compound, symmetry, system, theory, computed band gap Eg [eV]
Cs2AgCoI6, P-3m1, -, M08-SO, 3.99
(1 0 0) LaInO surface, P4/nmm, 4.0 Å film, HISS+SOC, 0.00
(1 0 0) Sc5Fe surface, C2/m, 20.4 Å film, r2SCAN, 0.00
Ba2SrPbO5, P-42m, -, B3LYP, 2.09
ordered SrAl0.25In0.75, Pm, -, r2SCAN, 0.00
(1 1 0) BaPtPdAl2 surface, Cmme, 4.5 Å film, v2-sregTM, 0.00
Ca2Pt2Ge, Fdd2, -, HSE12s, 0.00
Nb2Ni3, C2/m, -, HSE12, 0.00
V5Pd, C2/m, -, r2SCAN, 0.00
(0 0 1) Ti5VRh6 surface, Immm, 12.1 Å film, HISS, 0.00
Ru5Rh, R32, "(10-10) surface, 5.4 Å film", vdW-DF-C09, 0.00
(11-20) ordered Ca2AgIn0.5Ga0.5 surface, R-3m, 13.0 Å film, LDA, 0.00
CoVO4, Cmcm, -, MS-PBEl, 1.29
CeOBiS2, P4/nmm, -, PBEsol, 0.00
LaIrGe2, Cmcm, -, HSE06, 0.00
Li2CdSiS3Te, Cm, -, HSE06, 2.71
diyttrium triselenide, R-3c, -, r²SCAN+rVV10, 2.38
Ba4Mg5Y, -, "(110) film, about 12 Å thick (on the ordered crystal's own axes), with Sr for the outermost Ba", vdW-DF2, 0.00
Ca6ZnAl, I4/mmm, -, PBEsol, 0.00
SrRhCoSi2, I-4m2, "(100) surface, 8.0 Å film", HISS, 0.00
CsRbMgMnF6, Pmmm, -, HSE06, 5.44
(0 1 0) MgHgZnS3 surface, Imm2, 6.0 Å film, r2SCAN, 1.97
Ni3AuSn2Sb, P1, -, HISS, 0.00
CsSrBiBr6, P312, -, HSE06, 4.49